GaAs (gallium(III) arsenide) (F-43m), (110)[1-10] shear loading, all other σij = 0 by DFT (r2SCAN) => lowest phonon frequency at 31.5% shear strain (small-supercell wavevectors, translational modes excluded, negative if imaginary) 1.71 THz
bare (111)-oriented copper surface, C atom (in C6H16NSi; bonded to H, N and 2 C; one of 2 alike) of reacted SiH3(NiPr2) (split into C6H16NSi (on Cu) and H (on Cu)), adsorbate coverage of 1.14 per nm² by r²SCAN on r²SCAN+rVV10 geometries (remark: other products may be lower; the hole is probably overscreened in this small cell; a charge-transfer final state, so the main line may lie higher) => Q_Bader of C (final state, incl. core-hole charge) -0.69 e, Bader electrons gained by the adsorbate upon core-hole creation (overestimates the charge transfer) 0.56
the reaction cyclo[CH(SiCl3)CHCHCHCH]* → cyclo[CH(SiCl2)CHCHCHCH]* + Cl* on Si-terminated IrSi(011) (axes b < a < c) by optB88-vdW//rev-vdW-DF2 (remark: the same calculation in rev-vdW-DF2 missed its lab check; the barrier may be too low, as DFT didn't follow the whole path) => activation energy from the adsorbed reactant 1.49 eV, transition-state energy relative to the gas-phase reactant -0.24 eV
IrO2 (P42/mnm), Ir migration by the vacancy mechanism, self-diffusion by DFT (r2SCAN) (remark: not checked against measurements; a lower path may be missing; activation energies built on it missed their lab check) => Em (3D) 4.90 eV
Ga-Zn-O in the amorphous phase (Ga:Zn at. ratio 1:2), Ga atom (bonded to 4 O; 3.49 Å from the defect) at interstitial H (charge -1; as a hydroxyl; nearest metals Ga at 2.4 Å, Zn at 2.5 Å, Zn at 2.5 Å, Zn at 2.6 Å and Zn at 3.0 Å) by HSE06 on r²SCAN geometries (remark: such values missed their lab check; a learned potential made the glass; it may ionize in a larger cell; metals trap two of the electrons, and in HSE06 such forms are almost never as stable as charge +1) => quadrupole interaction constant C_Q of the ⁷¹Ga nucleus 25.8 MHz
amorphous Al2O3 with 7.2 OH groups/nm², surface O atom (bonded to H and 2 Al; accepting an H bond from O, donating an H bond to Cl; 2.5 Å below the adsorbate-free surface's top heavy atom) beside intact adsorbed TaCl5, adsorbate coverage of 0.90 per nm² by r²SCAN ΔSCF on r²SCAN+rVV10 geometries (remark: its lab check passed, but had no case like this; one small patch, and a learned potential made the glass; the surface is metastable, as it has a lower form; a bond of the surface opens) => O 1s XPS binding energy referred to the vacuum level of the surface before adsorption and calibrated to a single measured peak 538.01 eV, XPS chemical shift of O 1s from the substrate component 1.98 eV, ΔBE_initial(O 1s) vs. substrate peak 1.71 eV, final-state contribution to the O 1s core-level shift relative to the substrate peak 0.27 eV
F atom transfer from adsorbed SiF3 to the Si-terminated Mo3Si(110) surface, leaving SiF2* by r²SCAN+rVV10//rev-vdW-DF2 (remark: not checked against measurements) => ΔEr (each adsorbed species calculated separately) 0.41 eV
S-for-Ti substitution at the (113) twin interface in TiSi2 with the C54 structure, solute coverage of one atom per 0.72 nm², a < b < c setting by DFT (PBEsol) (remark: not checked against measurements; the fracture surfaces are metastable) => solute-induced change in the work of separation per solute atom in the Rice-Wang model, lowest-energy site on either fracture surface (negative = embrittling) -2.59 eV